Computed values

PtSn₂S₅Se in Cm / SevenNet-0+D3(BJ) (machine-learned potential) / lowest optical phonon at the zone centre (negative if imaginary) 49.90 cm⁻¹
PbGeC₂ in P4̄m2, -2% uniaxial strain along [110] / PET-OMat-S (machine-learned potential) / lowest optical phonon at the zone centre (negative if imaginary) 129.8 cm⁻¹
Zn₂AgAu in Fm3̄m, +1.6% biaxial strain in the (001) plane / PBEsol / lowest optical phonon at the zone centre (negative if imaginary) 94.06 cm⁻¹
HfO₂ in P3̄m1 / r2SCAN+rVV10 / lowest optical phonon at the zone centre (negative if imaginary) 283.4 cm⁻¹
Pb₃Si₃WO₁₂ in R3 / PBEsol / lowest optical phonon at the zone centre (negative if imaginary) 51.68 cm⁻¹
PbZrSr₂O₆ in P4/mmm / MACE-MPA-0 (machine-learned potential) / lowest optical phonon at the zone centre (negative if imaginary) -92.97 cm⁻¹
AsTe in Fm3̄m, +1% biaxial strain in the (001) plane, other dimensions held / rev-vdW-DF2 / lowest optical phonon at the zone centre (negative if imaginary) 124.3 cm⁻¹
GaInN₂ in R3̄m / PBEsol / lowest optical phonon at the zone centre (negative if imaginary) 128.1 cm⁻¹
Ta₂ZrC₃ in P3̄m1, +2.4% uniaxial strain along [0001] / PET-OMAD-S (machine-learned potential) / lowest optical phonon at the zone centre (negative if imaginary) 101.0 cm⁻¹
NbBiO₄ in Cmmm / SevenNet-0 (machine-learned potential) / lowest optical phonon at the zone centre (negative if imaginary) -127.7 cm⁻¹
AlSc₃N₄ in C2/m, +4.5% shear strain between [100] and [010] / MACE-MPA-0 (machine-learned potential) / lowest optical phonon at the zone centre (negative if imaginary) 166.5 cm⁻¹
SnGe₄Se₅ in I4/mmm / MACE-MPA-0 (machine-learned potential) / lowest optical phonon at the zone centre (negative if imaginary) -60.58 cm⁻¹
Al3SbAs2 in I-4m2 / PBEsol / lowest optical phonon at the zone centre (negative if imaginary) 67.29 cm⁻¹
Zn₂RbBO₃Br₂ in R32 / SevenNet-0 (machine-learned potential) / lowest optical phonon at the zone centre (negative if imaginary) 31.88 cm⁻¹
Mg2ZrTiO6 in Amm2 / SevenNet-l3i5 (machine-learned potential) / lowest optical phonon at the zone centre (negative if imaginary) -114.9 cm⁻¹
AuHO2, sheet / r2SCAN+D3(BJ) / lowest optical phonon at the zone centre (negative if imaginary) 245.2 cm⁻¹
Hf₅SiN₈ in R3̄m / PET-OMat-S (machine-learned potential) / lowest optical phonon at the zone centre (negative if imaginary) -53.44 cm⁻¹
gray Se / PBE / lowest optical phonon at the zone centre (negative if imaginary) 86.85 cm⁻¹
A-type La₂O₃ / PBE / lowest optical phonon at the zone centre (negative if imaginary) 98.66 cm⁻¹
MgCaSi in Pnma, +2.4% uniaxial strain along [001], other dimensions held / PET-OMat-S+D3(BJ) (machine-learned potential) / lowest optical phonon at the zone centre (negative if imaginary) 119.0 cm⁻¹
ZnMgI₄ in P2/m / MACE-MPA-0+D3(BJ) (machine-learned potential) / lowest optical phonon at the zone centre (negative if imaginary) 43.43 cm⁻¹
Ca10As5ClBr4 in R-3m / PET-OMat-S (machine-learned potential) / lowest optical phonon at the zone centre (negative if imaginary) 19.31 cm⁻¹
SnIn₃ in C2/m / WC / lowest optical phonon at the zone centre (negative if imaginary) 20.13 cm⁻¹
MnVSr₂O₆ in P4/mmm / CHGNet 0.3.0 (machine-learned potential) / lowest optical phonon at the zone centre (negative if imaginary) -83.64 cm⁻¹